Computed values

Crystal	Symmetry	Case	Method	Remark	Result
Pd9Ni2Te	P4/mmm, No. 123	-	r2SCAN	doubtful: the run may have ended in a false, metastable or unconverged electronic or spin state	near-Fermi-level density of states (DOS, window half-width ≈ 0.4 eV) 1.098 states/eV per atom; spin polarization ratio near the Fermi energy -43.42 %; largest local magnetic moment (spin contribution) 1.047 μ_B
ordered Hf1.5Ti1.5Al	Pmmm, No. 47	-	HSE06	-	near-Fermi-level density of states (DOS, window half-width ≈ 0.4 eV) 0.687 states/eV per atom
UNiGa5	P4/mmm, No. 123	neutral point defect Ni_Ga (12-fold site), 28-atom supercell	HSE12s	not the ground state	near-Fermi-level density of states (DOS, window half-width ≈ 0.4 eV) 0.298 states/eV per atom; spin polarization ratio near the Fermi energy -6.92 %; largest local magnetic moment (spin contribution) 1.971 μ_B
Fe2Pt9Ag	P4/mmm, No. 123	neutral point defect V_Pt (site 1 of 4), 48-atom supercell	r2SCAN	-	near-Fermi-level density of states (DOS, window half-width ≈ 0.4 eV) 0.717 states/eV per atom; spin polarization ratio near the Fermi energy -9.38 %; cell spin magnetic moment 37.81 μ_B; largest local magnetic moment (spin contribution) 3.567 μ_B
Y4Ni2SiGe3	Cm	-	HSE06	-	near-Fermi-level density of states (DOS, window half-width ≈ 0.4 eV) 0.493 states/eV per atom
ordered WGe0.75Si1.25	Amm2, No. 38	-	LDA	-	near-Fermi-level density of states (DOS, window half-width ≈ 0.4 eV) 0.183 states/eV per atom
orthorhombic SrCuO2	-	point defect Lu_Sr, 1 out of 8	SOGGA11	-	near-Fermi-level density of states (DOS, window half-width ≈ 0.4 eV) 0.229 states/eV per atom
ScPdCuNi3	R3m, No. 160	-	LDA	-	near-Fermi-level density of states (DOS, window half-width ≈ 0.4 eV) 1.228 states/eV per atom
VMo2	Cmcm, No. 63	neutral point defect Vac_V, 36-atom supercell	PBEsol	-	near-Fermi-level density of states (DOS, window half-width ≈ 0.4 eV) 0.688 states/eV per atom
La4Cu3S4O4	Fmm2	neutral O vacancy (site 1 of 2), 30-atom cell	HISS	-	near-Fermi-level density of states (DOS, window half-width ≈ 0.4 eV) 0.000 states/eV per atom
Ti3InO	Cmcm	neutral Ti vacancy (15-fold site), 30-atom cell	HSE06	-	near-Fermi-level density of states (DOS, window half-width ≈ 0.4 eV) 0.430 states/eV per atom
ScHf2TaC4	P2/m	neutral Hf vacancy (site 1 of 2), 32-atom cell	HSE06	-	near-Fermi-level density of states (DOS, window half-width ≈ 0.4 eV) 0.209 states/eV per atom
RuIr3Co3	P6_3/m, No. 176	neutral point defect V_Ir, 28-atom supercell	PBEsol	-	near-Fermi-level density of states (DOS, window half-width ≈ 0.4 eV) 1.378 states/eV per atom; spin polarization ratio near the Fermi energy 3.22 %; largest local magnetic moment (spin contribution) 1.214 μ_B
LaAuCu4	F-43m, No. 216	point defect Pt_Au, 1 out of 4	r²SCAN+SOC	-	near-Fermi-level density of states (DOS, window half-width ≈ 0.4 eV) 0.460 states/eV per atom
Sc4Ru3Pd	P4/mmm, No. 123	point defect Pt_Pd, 1 out of 4	PBEsol	-	near-Fermi-level density of states (DOS, window half-width ≈ 0.4 eV) 0.584 states/eV per atom
SrWF5	C2/c, No. 15	-	PBEsol	-	near-Fermi-level density of states (DOS, window half-width ≈ 0.4 eV) 0.783 states/eV per atom
Sr2Pd6BSi	R-3m, No. 166	point defect Ba_Sr, 1 out of 8	PBEsol	-	near-Fermi-level density of states (DOS, window half-width ≈ 0.4 eV) 0.395 states/eV per atom
Sc6Cd5Si	Cmmm	-	r2SCAN	-	near-Fermi-level density of states (DOS, window half-width ≈ 0.4 eV) 0.740 states/eV per atom
PtNiCuAl3	P3m1, No. 156	point defect Ag_Cu, 1 out of 6	HSE06	-	near-Fermi-level density of states (DOS, window half-width ≈ 0.4 eV) 0.212 states/eV per atom
Ag9Ga2Sn	P4/mmm, No. 123	neutral point defect V_Ag (site 4 of 4), 24-atom supercell	PBEsol	doubtful	near-Fermi-level density of states (DOS, window half-width ≈ 0.4 eV) 0.353 states/eV per atom
Zr6CoSi2	P31m, No. 157	point defect Zn_Co, 1 out of 6	PBEsol	-	near-Fermi-level density of states (DOS, window half-width ≈ 0.4 eV) 0.993 states/eV per atom
MgIrP	P-62m	-	N12-SX	-	near-Fermi-level density of states (DOS, window half-width ≈ 0.4 eV) 0.151 states/eV per atom
V5PtC2	Immm, No. 71	-	AM05	-	near-Fermi-level density of states (DOS, window half-width ≈ 0.4 eV) 0.888 states/eV per atom
Ba2GeTe5	Cm	neutral Ba vacancy, 32-atom cell	PBEsol	-	near-Fermi-level density of states (DOS, window half-width ≈ 0.4 eV) 0.374 states/eV per atom
Ba5Pt2In	Fmmm, No. 69	point defect Zn_In, 1 out of 4	optB88-vdW	-	near-Fermi-level density of states (DOS, window half-width ≈ 0.4 eV) 0.754 states/eV per atom
cubic ZrN	-	point defect Ca_Zr, 1 out of 27	PBEsol	-	near-Fermi-level density of states (DOS, window half-width ≈ 0.4 eV) 0.294 states/eV per atom
La4SbN2	P2_1/m, No. 11	neutral point defect V_La (16-fold site), 28-atom supercell	HSE06	-	near-Fermi-level density of states (DOS, window half-width ≈ 0.4 eV) 0.441 states/eV per atom
Ba2Sr4MgIn	P4mm, No. 99	-	HISS+SOC	-	near-Fermi-level density of states (DOS, window half-width ≈ 0.4 eV) 0.827 states/eV per atom
Ti2V2C3N	R-3m, No. 166	-	r2SCAN	-	near-Fermi-level density of states (DOS, window half-width ≈ 0.4 eV) 0.432 states/eV per atom
CsV2S2O	P4/mmm, No. 123	-	PBEsol	-	near-Fermi-level density of states (DOS, window half-width ≈ 0.4 eV) 0.344 states/eV per atom; largest local magnetic moment (spin contribution) 1.321 μ_B
RhPtAl2	Cmmm, No. 65	neutral point defect V_Pt, 32-atom supercell	WC	-	near-Fermi-level density of states (DOS, window half-width ≈ 0.4 eV) 0.325 states/eV per atom
Sc5S6	C2/m, No. 12	point defect Y_Sc (site 3 of 3), 1 out of 15	PBEsol	-	near-Fermi-level density of states (DOS, window half-width ≈ 0.4 eV) 0.375 states/eV per atom